Calculated properties

Formula & Space group & Functional & Result \\
\hline
YAgCdF6 & P42nm & r2SCAN shifted to the HSE06 gap & refractive index at long wavelengths 1.51; electronic permittivity 2.27; refractive index at 589 nm 1.52; birefringence at long wavelengths 0.023; birefringence at 589 nm 0.024; Abbe number 66 \\
K2UBrCl6 & P1 & r2SCAN+U shifted to the HSE06 gap & refractive index at long wavelengths 1.72; electronic permittivity 2.97; refractive index at 589 nm 1.79; birefringence at long wavelengths 0.059; birefringence at 589 nm 0.571; onset of direct absorption at 1 per μm 1.88 eV \\
monoclinic Ca2ZnMoO6 & P21/c & r2SCAN shifted to the HSE06 gap & refractive index at long wavelengths 2.24; electronic permittivity 5.00; refractive index at 589 nm 2.34; birefringence at long wavelengths 0.031; birefringence at 589 nm 0.038; Abbe number 16 \\
tetragonal Na5Gd4Si4O16F & I-4 & r2SCAN shifted to the HSE06 gap & refractive index at long wavelengths 1.71; electronic permittivity 2.91; refractive index at 589 nm 1.72; birefringence at long wavelengths 0.008; birefringence at 589 nm 0.008; Abbe number 63 \\
triclinic Ca4Mg3FeSi8O24 & P1 & r2SCAN+U shifted to the HSE06 gap & refractive index at long wavelengths 1.70; electronic permittivity 2.87; refractive index at 589 nm 1.71; birefringence at long wavelengths 0.031; birefringence at 589 nm 0.032; Abbe number 64 \\
KEuIrH6 & F-43m & r2SCAN shifted to the HSE06 gap & refractive index at long wavelengths 1.95; electronic permittivity 3.80; refractive index at 589 nm 2.07; onset of direct absorption at 1 per μm 2.40 eV; calculated onset above band gap 0.01 eV; onset of direct absorption at 10 per μm 2.80 eV \\
BiGa2OF7 & Imm2 & r2SCAN shifted to the HSE06 gap+SOC & refractive index at long wavelengths 1.62; electronic permittivity 2.64; refractive index at 589 nm 1.65; birefringence at long wavelengths 0.034; birefringence at 589 nm 0.039; Abbe number 37 \\
triclinic C40H28MnN2O6 & P-1 & r2SCAN+rVV10 shifted to the HSE06 gap & refractive index at long wavelengths 1.88; electronic permittivity 3.52; refractive index at 589 nm 1.99; birefringence at long wavelengths 0.485; birefringence at 589 nm 0.644; onset of direct absorption at 1 per μm 2.91 eV \\
monoclinic Mg2Zn2As3 & C2/m & r2SCAN shifted to the HSE06 gap & refractive index at long wavelengths 3.61; electronic permittivity 13.0; refractive index at 589 nm 4.11; birefringence at long wavelengths 0.243; birefringence at 589 nm 0.687; onset of direct absorption at 1 per μm 0.85 eV \\
monoclinic Rb2AcPuS4 & P2/m & r2SCAN+rVV10 shifted to the HSE06 gap & refractive index at long wavelengths 2.05; electronic permittivity 4.22; refractive index at 589 nm 2.13; birefringence at long wavelengths 0.137; birefringence at 589 nm 0.179; onset of direct absorption at 1 per μm 3.02 eV \\
orthorhombic GaTa2V2Se8 & Imm2 & r2SCAN shifted to the HSE06 gap & refractive index at long wavelengths 3.28; electronic permittivity 10.8; refractive index at 589 nm 3.42; birefringence at long wavelengths 0.129; birefringence at 589 nm 0.644; onset of direct absorption at 1 per μm 1.12 eV \\
monoclinic Fr3IrF6 & C2/m & r2SCAN shifted to the HSE06 gap+SOC & refractive index at long wavelengths 1.55; electronic permittivity 2.40; refractive index at 589 nm 1.56; birefringence at long wavelengths 0.002; birefringence at 589 nm 0.002; Abbe number 53 \\